{"formula": "ZrMoSe4", "sg": "P-6m2", "case": "on the lattice of TiMoSe4", "xc": "PBEsol+SOC", "density of states within about 0.2 eV of the Fermi energy [states/eV per atom]": 0.253}
{"formula": "1T-TiSe2", "sg": "P-3m1", "case": "+2.4% uniaxial strain along [1-100], other dimensions held", "xc": "r2SCAN", "density of states within about 0.2 eV of the Fermi energy [states/eV per atom]": 0.216, "average Fermi velocity [10⁵ m/s]": 2.886}